DFT results

PBEsol gives CdBiS2Cl (C2/m) a lowest optical-branch frequency at the BZ center (negative for an imaginary mode) of 36.69 cm⁻¹.
MACE-MPA-0 (machine-learned potential) gives Sc2Ta3C4 (C2/m) a lowest optical-branch frequency at the BZ center (negative for an imaginary mode) of 111.9 cm⁻¹.